DFT results

the reaction Pt(CH3)(cod)* → Pt(CH3)* + cod* on Pt(111) (cod: 1,5-cyclooctadiene) was studied in harmonic transition-state theory on optB88-vdW//rev-vdW-DF2 (remark: the same calculation in rev-vdW-DF2 missed its lab check on barriers), where its log10(kf/s⁻¹) at 200 °C equals 6.6, its log10(kf/s⁻¹) at 300 °C equals 7.9, its log10(kf/s⁻¹) at 400 °C equals 8.7 and its lg(k_rev/s⁻¹) at 300 °C, site-normalised, unit coverages equals 8.1. Within r2SCAN+rVV10, the band of the O-H stretch of hydrogen-bonded OH bonded to two Al (one mode per cell) at the reacting site after the step O-H* + O-Hf(OH)3* → (O)2Hf(OH)2* + H2O (earlier: HfCl4 binds at O-H and loses Cl as HCl, then H2O replaces the grafted group's Cl with OH, releasing HCl (three times)) on hydroxylated α-Al₂O₃(0001) surface with 15.3 bridging OH groups per nm² (1.4 nm² cell) (remark: such values missed their lab check in r2SCAN+rVV10; the product may have lower forms; rough for a hydrogen-bonded group) is found to have a Morse estimate of the anharmonic vibrational wave number of 3307 cm⁻¹. the acid dissociation [Cd(C₂H₆O₇P₂)(H₂O)₄] ⇌ [Cd(C₂H₅O₇P₂)(H₂O)₄]⁻ + H⁺ in water (ligand, in any protonation state: 1-hydroxyethane-1,1-diphosphonate) was studied in ωB97M-V/SMD//B3LYP-D4 with no outer waters and a literature proton hydration energy (remark: this method missed its lab check; the method's mean absolute error on like measurements is 4.1 log units), where its dissociation constant (pKa, 25 °C) equals 5.3 and its standard Gibbs free energy of reaction at 25 °C equals 30.4 kJ mol⁻¹. Within HSE06, an extra oxygen atom in an interstitial position near the boundary between Al₂O₃ (amorphous) and In₂O₃(001) (bixbyite) (2.7 Å into the amorphous Al2O3 from interface 2, bonded to 1 Al + 1 In + 1 O at charge +2, bonded to 2 Al + 2 In at charge -2) (remark: one site in one model; a metastable level; its depth differs with its charge; this method missed its lab check) is found to have an ε(+1/0) − E_VBM of bixbyite In₂O₃ of 1.00 eV, a transition level below conduction band of bixbyite In2O3 (+1/0) of 1.60 eV, a trap energy ET − EV for the +1/0 transition, with respect to the a-Al₂O₃ valence band of 0.65 eV and a (+1/0) charge transition level below the CBM of amorphous Al₂O₃ of 4.79 eV. Within r2SCAN+rVV10, the hydroxylated (111) surface of MgO bearing 13.1 bridging OH groups per nm², following replacement of 13.1 of these groups per nm² with bromine (0.92 nm² cell) (remark: a rebuilt layer, which a real surface needn't reach) is found to have a highest occupied state of the slab's upper half relative to the vacuum level of -7.28 eV and an E_LUMO − E_vac for the upper half of the slab of -2.76 eV. The band of the C-C stretch of CH3 bonded to C (mixed with the rock of CH3 bonded to C; N-C stretch of CH2 bonded to C and N; the lower in wavenumber of 2 such; 3 modes per cell) at the reacting site after the step Ge-H* + Hf(NEtMe)4 → Ge-Hf(NEtMe)3* + HNEtMe on Ge(100)-(2×1)-H phase with all dimers doubly occupied as H–Ge–Ge–H (1.3 nm² cell) was studied in PBEsol (remark: the product may have lower forms), where its mean internuclear distance r of the bonds taking part in the stretch equals 1.519 angstrom. Within harmonic transition-state theory on rev-vdW-DF2, COH_ads → CO_ads + H_ads on aluminum-terminated NiAl(100) (remark: this method missed its lab check on barriers; only an estimate, as no saddle converged) is found to have a log10(kf/s⁻¹) at 200 °C of 5.9, a log10(kf/s⁻¹) at 300 °C of 7.0, a log10(kf/s⁻¹) at 400 °C of 7.7 and a lg(k_rev/s⁻¹) at 300 °C, site-normalised, unit coverages of -4.5. Within r2SCAN, the (Sr(Hf) + V(O)) complex in baddeleyite-type HfO₂ (on the O site with 3 Hf neighbours at a mean 2.08 Å, net spin 0 μB at charge 0 and 1 μB at charge -1) (remark: this method missed its lab check) is found to have an acceptor ionization energy (-1/0) of 3.55 eV and a (-1/0) thermodynamic transition level below the conduction band edge of 1.03 eV. An ordered monolayer of the thiol C11H24S (R-SH → RS* + ½ H2, R = undecyl) on bare (110) surface of RuAl (5.32 molecules per nm², 2 per cell) was studied in r2SCAN+rVV10 on rev-vdW-DF2 geometries (remark: this kind of calculation missed its lab check; r2SCAN+rVV10's magnetism here may be an artefact; such changes were mostly too negative), where its ΔΦ equals -1.46 eV. Within r2SCAN, antipolar orthorhombic (Pbca) HfO₂ co-doped with 3.12 cat.% Ba and 3.12 cat.% Mo (stress-free, one quasi-random Hf30BaMoO64 cell) (remark: not checked against measurements) is found to have a ΔE relative to the polar Pca2_1 phase of -17.0 meV per formula unit. Within optB88-vdW//rev-vdW-DF2, MoF₆* dissociation to MoF₅* + F* on the (112) face of Si-terminated tetragonal MoSi₂ carrying 3.2 N(CH₃)₂ per nm² (1.24 nm² cell) (remark: the same calculation in rev-vdW-DF2 missed its lab check on clean surfaces' barriers; the saddle is mainly another motion than the bond's breaking; the clean surface's value is doubtful; it binds differently on the clean surface) is found to have a transition-state destabilisation relative to the clean surface, both energies referenced to the gas (positive = less stable) of 0.00 eV. An H atom (of a hydroxyl; nearest O at 0.984 and 1.83 Å; its O has Ga at 1.85 Å (which has 4 O), Zn at 1.97 Å (4 O)) at interstitial H (charge +1; as a hydroxyl; nearest metals Ga at 2.4 Å, Zn at 2.5 Å, Ga at 2.6 Å, Zn at 3.1 Å and Zn at 3.1 Å) in Ga-Zn-O in the amorphous phase (Ga:Zn at. ratio 1:1) was studied in LAK on r2SCAN geometries (remark: such values missed their lab check, which had only other elements; a learned potential made the glass; includes a lasting rearrangement of the glass), where its nuclear quadrupole coupling constant C_Q of ²H equals 0.231 MHz and its ηQ equals 0.09.